At the PBEsol level, orthorhombic NiRu3GeSi (Pmn21) shows an average distance d_avg from Ru to the 13 nearest atoms of 2.687 Å.